Calculated properties

r²SCAN predicts that LiMn2Sn (I4/mmm, #139) has an average volume per atom of 17.0 Å³ per atom.
r²SCAN predicts that Cu3IrO5 (P2/m, #10) has a ΔH_f of -0.78 eV/atom.